First-principles data

a vacancy of Cu in amorphous Cu50Zr50, mean over sites | PBEsol on r²SCAN geometries (remark: not checked against measurements; a learned potential made the glass; sites were chosen for an easy hop of the host's atom) | barrier for a neighbouring Cu atom to hop in 0.83 eV